Simulation summary

Crystal  Space group  System  Theory  Remark  Result
Ca2TiSnO6  P4/mmm  -  DFT-PBE  doubtful  hole mass (harmonic mean over directions) 1.186 m_e
tetragonal KLaSn2O6  P4/mmm  -  DFT (LDA)  doubtful  hole mass (harmonic mean over directions) 2.016 m_e
monoclinic ZrHf3O8  P2/m  -  DFT-r2SCAN  -  hole mass (harmonic mean over directions) 1.892 m_e
AlSbO4  P3121  -  DFT-PBE  doubtful  hole mass (harmonic mean over directions) 5.958 m_e
BiScAl2O6  I-42m  at 16 GPa  BLYP  -  hole mass (harmonic mean over directions) 0.913 m_e
triclinic Ge2HfSiN4O2  P1  -  RPBE  -  hole mass (harmonic mean over directions) 3.828 m_e
trigonal AlInGa2O6  P-3m1  +0.75% biaxial strain in the (10-10) plane  DFT-PBEsol  doubtful  hole mass (harmonic mean over directions) 1.509 m_e
hexagonal NaLiS2  P63/mmc  +1.5% biaxial strain in the (0001) plane  DFT-PBE  -  hole mass (harmonic mean over directions) 0.778 m_e; energy relative to the unstrained cell 1.624 meV/atom; mean in-plane stress, positive in tension 1.051 GPa